Simulation summary

* SrH2 (I4/mmm), temperature: 300, doping: 20: DFT-r2SCAN electron conductivity effective mass m*c (n = 10²⁰ cm⁻³, T = 300 K) 0.43 m₀, complexity factor (n-type, 10²⁰ carriers/cm³, 300 K) 7.5, best-axis power factor S²σ at optimal electron doping at 300 K for a relaxation time of 10 fs 26.7 μW/(cm K²), hole m*_cond at p = 10²⁰ cm⁻³ and 300 K 0.33 m₀, Nv*K* for holes (p = 10²⁰ cm⁻³, T = 300 K) 1.2, doping-optimized p-type power factor along the most favorable axis at 300 K for a 10 fs scattering time 6.6 μW/(cm K²)
* orthorhombic TlCuTe (Pnma), temperature: 300, doping: 20: r2SCAN with spin-orbit coupling electron conductivity effective mass m*c (n = 10²⁰ cm⁻³, T = 300 K) 0.23 m₀, power factor S²σ at optimal electron doping at 300 K for a relaxation time of 10 fs 3.1 μW/(cm K²), best-axis power factor S²σ at optimal electron doping at 300 K for a relaxation time of 10 fs 4.2 μW/(cm K²), hole m*_cond at p = 10²⁰ cm⁻³ and 300 K 0.58 m₀, power factor S²σ at optimal hole doping at 300 K for a relaxation time of 10 fs 5.7 μW/(cm K²), doping-optimized p-type power factor along the most favorable axis at 300 K for a 10 fs scattering time 8.8 μW/(cm K²)